cubic yttrium sesquioxide in Ia-3, no. 206, Y-site Ca neighboring Y-site Ge (CaY–GeY), charge +2, spin 1, on the Y site with 6 O at a mean 2.28 Å and the Y site with 6 O at a mean 2.28 Å, about C1 symmetry | hybrid DFT (HSE06) | summed spin population Σρ(Ca) 0.00 electrons | summed spin population Σρ(Ge) -0.01 electrons | summed spin population Σρ(O) 2.06 electrons | summed spin population Σρ(Y) -0.05 electrons